Computed values

Q: What does HSE06 give for the complex formed by a Ni interstitial defect and B on a lattice site in Si (total spin moment of 1 μB in the 0 charge state and 0 μB in the -1 charge state) (remark: other motions may carry the capture; such barriers missed their lab check, and real ones can be far lower)?
A: The non-radiative electron-capture barrier by Marcus theory, starting from charge state 0 is 0.33 eV.

Q: What does DD-r2SCAN give for interstitial H next to interstitial N in monoclinic HfO2 (P21/c) (net spin 1 μB at charge -1 and 0 μB at charge -2, in a metastable form at charge -2) (remark: one charge is never the lowest (negative U); the same atoms are lower as another defect; the host also self-traps holes; such barriers missed their lab check, and real ones can be far lower)?
A: The Marcus activation energy for hole capture by the defect in charge state -2 is 0.40 eV.